First-principles data

rhombohedral Sr2Zr7O16 (space group R-3, #148), neutral H_i, 25 atoms per supercell, pure elements as reference by PBE (remark: doubtful: it includes the strain energy of another functional's geometry) => defect formation energy 1.99 eV
monoclinic GaB6As (space group C2, #5), neutral Vac_B (site 12 of 12), 32 atoms per supercell, pure elements as reference by PBE => defect formation energy 2.64 eV
alpha-CsCl, neutral Cs_i, 32-site supercell, μ_Cs at the Cs-rich limit by SevenNet-0 (machine-learned potential) => defect formation energy 0.48 eV
trigonal InGa2AlAs4 (space group P3m1, #156), neutral As_Ga (site 2 of 2), 32 atoms per supercell, pure elements as reference by PBE (remark: doubtful: it includes the strain energy of another functional's geometry) => defect formation energy 1.77 eV
rhombohedral YIn2AlO6 (space group R3, #146), neutral H_i, 40 atoms per supercell, pure elements as reference by MACE-MPA-0 (machine-learned potential) => defect formation energy 0.41 eV
orthorhombic Pb2ZrTiO6 (space group Pmm2, #25), neutral O_i, 30 atoms per supercell, pure elements as reference by PBE (remark: doubtful: it includes the strain energy of another functional's geometry) => defect formation energy 1.11 eV
monoclinic Y2Sc3InN6 (space group Cm, #8), neutral Vac_Y (site 1 of 2), 24 atoms per supercell, pure elements as reference by WC (remark: doubtful: it includes the strain energy of another functional's geometry) => defect formation energy 9.09 eV
tetragonal ThRu2Ge2 (space group I4/mmm, #139), neutral Ru_Th, 25 atoms per supercell, pure elements as reference by PET-OMat-S (machine-learned potential) => defect formation energy 4.79 eV
rutile GeO2 (space group P4_2/mnm, #136), neutral Li_i, 24-site supercell, μ_Ge at the Ge-rich limit by PBE => defect formation energy 0.12 eV
wurtzite AlN (space group P6_3mc, #186), neutral O_i, 36-site supercell, μ_Al at the Al-rich limit by PBEsol+D3(BJ) (remark: doubtful: it includes the strain energy of another functional's geometry) => defect formation energy 1.30 eV
La2GaAl2As (space group Imm2), neutral As-on-Ga antisite, 30-atom cell, from the pure elements by PBEsol => defect formation energy -0.20 eV
rhombohedral TiRu3O8 (space group R-3, #148), neutral Vac_O (next to 2 Ru and 1 Ti), 24 atoms per supercell, pure elements as reference by LDA (remark: doubtful: it includes the strain energy of another functional's geometry) => defect formation energy 4.19 eV
orthorhombic Ti2WMoSi4 (space group Pmm2, #25), neutral Vac_Si (next to 2 Mo, 6 Si, 2 Ti and 2 W), 32 atoms per supercell, pure elements as reference by PBEsol => defect formation energy 2.97 eV
rhombohedral GeSb2Se2Te2 (space group R3m, #160), neutral Vac_Se (next to 3 Ge and 3 Sb), 28 atoms per supercell, pure elements as reference by optB88-vdW (remark: doubtful: it includes the strain energy of another functional's geometry) => defect formation energy 1.64 eV
SnS2, neutral S-on-Sn antisite in a sheet, 36-atom cell, Sn-rich by PET-OMat-S (machine-learned potential) => defect formation energy 3.62 eV
rhombohedral InS (space group R3m, #160), neutral Vac_S (site 1 of 2), 28-site supercell, μ_S at the S-rich limit by LDA (remark: doubtful: it includes the strain energy of another functional's geometry) => defect formation energy 2.61 eV